| Compound | Symmetry | Case | Method | Result |
|---|---|---|---|---|
| TiNiGa | P-62m, No. 189 | +1% biaxial strain in the (10-10) plane | LDA | electronic density of states near the Fermi level (within about 0.2 eV) 0.653 states/eV per atom |
| Sr2Al3Ge | Pmm2 | - | r2SCAN+D3(BJ) | electronic density of states near the Fermi level (within about 0.2 eV) 0.317 states/eV per atom |
| layered perovskite Sr2VO4 | - | - | PBEsol+SOC | electronic density of states near the Fermi level (within about 0.2 eV) 0.323 states/eV per atom; maximum site-projected spin moment 0.731 Bohr magnetons; magnitude of the largest atomic orbital magnetic moment 0.025 Bohr magnetons |
| WPtCd | P4/nmm, No. 129 | -3% biaxial strain in the (001) plane | HSE06 | electronic density of states near the Fermi level (within about 0.2 eV) 0.330 states/eV per atom; strain energy per atom 45.16 meV/atom; average in-plane stress (σ_xx + σ_yy)/2 (tensile > 0) -14.04 GPa |
| TiPd3Zn2 | P4/mmm, No. 123 | - | PBEsol | electronic density of states near the Fermi level (within about 0.2 eV) 0.531 states/eV per atom; spin polarization around the Fermi energy -4.15 %; G_Hill 60.90 GPa; Young's modulus (Voigt–Reuss–Hill average) 163.0 GPa; C11 244.3 GPa; C12 102.3 GPa |
| Au3In | Pmmn | +1.5% biaxial strain in the (001) plane, other dimensions held | r2SCAN | electronic density of states near the Fermi level (within about 0.2 eV) 0.304 states/eV per atom; average in-plane stress (σ_xx + σ_yy)/2 (tensile > 0) 3.836 GPa |
| TaW2Cr | Imm2, No. 44 | - | AM05 | electronic density of states near the Fermi level (within about 0.2 eV) 0.421 states/eV per atom; average Fermi velocity 6.737 10⁵ m/s |
| ScHfRuFe | F-43m, No. 216 | - | AM05 | electronic density of states near the Fermi level (within about 0.2 eV) 0.887 states/eV per atom; average Fermi velocity 3.665 10⁵ m/s |
| Ta3W3N4 | P4mm | - | PBEsol | electronic density of states near the Fermi level (within about 0.2 eV) 0.290 states/eV per atom; G_Hill 190.7 GPa; Young's modulus (Voigt–Reuss–Hill average) 484.8 GPa; C11 619.1 GPa; C12 297.4 GPa; C13 195.8 GPa |
| B2 nickel monoaluminide | Pm-3m, No. 221 | +4.5% shear strain between [001] and [110] | r2SCAN | electronic density of states near the Fermi level (within about 0.2 eV) 0.405 states/eV per atom; average Fermi velocity 7.165 10⁵ m/s; strain energy per atom 10.56 meV/atom; shear stress σ_s 6.324 GPa |
| dicalcium cuprate | Immm, No. 71 | on the lattice of Sr2CuO3 | SCAN | electronic density of states near the Fermi level (within about 0.2 eV) 0.127 states/eV per atom |
| Sc4PAs3 | Cmmm, No. 65 | - | r2SCAN | electronic density of states near the Fermi level (within about 0.2 eV) 0.107 states/eV per atom |